Calculated properties

crystalline Ti3ZrC4 on amorphous ZrO2 with 2 O/nm² between them was studied in DFT (r2SCAN) (remark: a learned potential made the glass), where its metal work function after separation from the dielectric equals 4.529 eV and its unrelaxed interfacial separation energy per unit area equals 3.802 J/m^2.
Within r2SCAN+rVV10 with HSE06 band edges, the hexagonal Ti2AlC(0001)/triclinic In4Sn3O12(001) interface (remark: this method failed a lab check: a barrier's change between two metals on one substrate) is found to have a Schottky barrier height for electrons of -0.71 eV and a Schottky barrier height for holes of 3.49 eV.
Within r2SCAN+rVV10, AlB2-type YSi2(10-10) on tetragonal ZnSnP2(100) is found to have a minimum distance across the interface d_min of 2.32 angstrom and an interface dipole of 0.20 eV.
Within r2SCAN+rVV10, 1L WSi2N4/Os(0001) is found to have an unrelaxed separation energy per unit area of 0.446 J/m^2, a monolayer–substrate separation of 3.443 angstrom, a WF of the contact of 5.396 eV and a vacuum level shift on adding the 2D layer of -0.920 eV.
Within r2SCAN with hybrid band edges, amorphous Al0.6Ga0.4O1.29N0.14 on 4H-SiC (remark: a learned potential made the glass; this method failed a lab check: barrier for electrons) is found to have a CBO (Al0.6Ga0.4O1.29N0.14 relative to 4H-SiC) of -0.086 eV.
amorphous Y1O1.09N0.27 on monolayer WSe2 was studied in r2SCAN with hybrid band edges (remark: a learned potential made the glass; this method failed its lab check), where its CBO (Y1O1.09N0.27 relative to WSe2) equals 2.386 eV and its VBO (barrier for holes) equals -0.349 eV.
Within r2SCAN+rVV10, 1T'-MoTe2(001) on cubic CdTe(110) is found to have a minimum distance across the interface d_min of 3.61 angstrom and an interface dipole of 0.01 eV.
the cubic HfRu(100)/tetragonal NiSi3P4(100) interface was studied in r2SCAN+rVV10 with HSE06 band edges (remark: this method failed a lab check: a barrier's change between two metals on one substrate), where its Schottky barrier height for electrons equals 0.58 eV and its Schottky barrier height for holes equals 0.33 eV.
Mo3Ni in contact with amorphous SiO2 was studied in DFT (r2SCAN) (remark: a learned potential made the glass), where its Φm,eff equals 4.161 eV, its metal work function after separation from the dielectric equals 4.165 eV and its unrelaxed interfacial separation energy per unit area equals 1.402 J/m^2.
Within r2SCAN+rVV10, I-42m Zr3GeO8(001) on Fm-3m Cu(100) (remark: this method missed its lab check) is found to have an out-of-plane optical permittivity ε∞,⊥ of the film of 4.55.
Within DFT (r2SCAN), amorphous Hf0.8Al0.2O1.9 on a 1L WSe2 substrate (remark: a learned potential made the glass; this method failed its lab check) is found to have a density ρ of the insulating film of 7.823 g/cm^3 and an electronic contribution to the insulator's dielectric constant of 3.777.
the tetragonal ZrO2(100)/cubic Si(100) heterojunction was studied in r2SCAN+rVV10 with HSE06 band edges, where its VBO (ZrO2 relative to Si) equals -3.96 eV and its CBO (ZrO2 relative to Si) equals 0.61 eV. In the lab, the interface of Si with ZrO2 (amorphous) shows a valence band offset of 3.15 eV (Si's edge is the higher, film, ultrathin evaporated ZrO2 on Si(001)) and a conduction band offset of 1.7 eV (ZrO2's edge is the higher, film).
Within r2SCAN+rVV10, Tl(0001) on HfO2(101) (tetragonal zirconia structure) is found to have an equilibrium interfacial distance d0 of 2.64 angstrom.
Within DFT (r2SCAN), largely disordered RuSr on amorphous ZrO2 with 2 O/nm² between them (remark: a learned potential made the glass; this method failed its lab check) is found to have a Φm,eff of 3.573 eV.
the Tl(0001)/Ni2Si(210) interface was studied in r2SCAN+rVV10, where its reversible work per unit area to separate the interface into two free surfaces equals 1.61 J/m^2, its W_adh (upper limit 2 × metal surface energy) equals 0.94 J/m^2, its Young's contact angle equals 0 ° and its equilibrium interfacial distance d0 equals 2.24 angstrom.
Within r2SCAN+rVV10 with HSE06 band edges, the Pt(111)/Ti-terminated PbTiO3(100) interface is found to have a Schottky barrier height for electrons of 1.52 eV.
Within HSE06 + spin-orbit coupling, the interface of Cd0.625Mg0.375Se with Hg0.5Cd0.5Se (substrate: GaSb(001)) is found to have a CBO (Hg0.5Cd0.5Se relative to Cd0.625Mg0.375Se) of -1.014 eV, a VBO (Cd0.625Mg0.375Se relative to Hg0.5Cd0.5Se) of -0.517 eV, a calculated Eg(Cd0.625Mg0.375Se) of 2.043 eV and a calculated Eg(Hg0.5Cd0.5Se) of 0.511 eV.
an In/BAs(001) stack was studied in r2SCAN with HSE06 band edges (remark: this method failed a lab check: a barrier's change between two contacts on one III–V crystal; this method failed a lab check: a barrier's change between two nitrides or other such compounds on Si or Ge), where its Schottky barrier height for electrons equals 1.31 eV and its Schottky barrier height for holes equals 0.45 eV.
orthorhombic ScAlN2(100) [wurtzite (11-20)] on tetragonal InGaSb2(100) [zincblende (110)] was studied in r2SCAN+rVV10, where its work per unit area to separate the interface into two free surfaces equals 0.83 J/m^2, its minimum distance across the interface d_min equals 1.91 angstrom and its interface dipole equals -0.18 eV.
the cubic InSb(100)/trigonal Te(10-10) heterojunction was studied in r2SCAN+rVV10 with HSE06 band edges, where its VBO (InSb relative to Te) equals 0.35 eV and its CBO (InSb relative to Te) equals 0.02 eV.
Fm-3m TbTe(100) on Fm-3m AgCl(100) was studied in r2SCAN+rVV10 (remark: this method failed a lab check: work of separation), where its work per unit area to separate the interface into two free surfaces equals 1.06 J/m^2.
Within r2SCAN+rVV10 with HSE06 band edges, the La(001)/CaF2(111) interface is found to have a Schottky barrier height for electrons of 1.99 eV.
LaPt2 on 6H-SiC(000-1) was studied in DFT (r2SCAN), where its interfacial energy σ equals 0.95 J/m^2.
amorphous Ti0.6Hf0.4O2 on a Si substrate was studied in dielectric-dependent PBE0 (remark: a learned potential made the glass; this method failed its lab check), where its calculated insulator bandgap Eg equals 4.914 eV.
the interface of MgS0.1875Se0.8125 with CdSe0.625Te0.375 (substrate: ZnTe(001)) was studied in HSE06 + spin-orbit coupling, where its CBO (CdSe0.625Te0.375 relative to MgS0.1875Se0.8125) equals -1.070 eV, its VBO (MgS0.1875Se0.8125 relative to CdSe0.625Te0.375) equals -1.268 eV, its calculated Eg(MgS0.1875Se0.8125) equals 3.405 eV and its calculated Eg(CdSe0.625Te0.375) equals 1.067 eV.
Y3Si5 on Si(001), with segregated Pd was studied in DFT (r2SCAN), where its interfacial energy σ equals 0.55 J/m^2.
the cubic BP(110)/cubic ZnSe(110) heterojunction was studied in r2SCAN+rVV10 with HSE06 band edges, where its VBO (BP relative to ZnSe) equals 0.70 eV and its CBO (BP relative to ZnSe) equals 0.31 eV.
Within r2SCAN+rVV10, TiN(001) on HfSiO4(100) (zircon structure) (remark: this method failed a lab check: a work of adhesion's change between two substrates) is found to have a reversible work per unit area to separate the interface into two free surfaces of 0.72 J/m^2, a W_adh (upper limit 2 × metal surface energy) of 0.72 J/m^2 and a Young's contact angle of 126 °.
Within r2SCAN+rVV10, a bilayer with PtS2 on top of Mo0.25W0.75Se2 is found to have a binding energy between the layers of 16.25 meV Å⁻², an interlayer distance d of 3.474 angstrom and an interface dipole of 0.107 eV.
monoclinic NbSb2(001) on orthorhombic Gd3NbO7(100) was studied in r2SCAN+rVV10 (remark: this method failed a lab check: work of separation), where its work per unit area to separate the interface into two free surfaces equals 1.78 J/m^2.
Within r2SCAN+rVV10 with HSE06 band edges, the rhombohedral NiS(11-20)/orthorhombic GeAsSe(001) interface (remark: this method failed a lab check: a barrier's change between two metals on one substrate) is found to have a Schottky barrier height for electrons of 1.67 eV and a Schottky barrier height for holes of 0.60 eV.
Within r2SCAN+rVV10 with HSE06 band edges, I41/amd Zr9S2(101) on P3121 GeO2(10-10) (remark: this method failed a lab check: a barrier's change between two metals on one substrate) is found to have a Schottky barrier height for electrons of 0.39 eV and a Schottky barrier height for holes of 5.04 eV.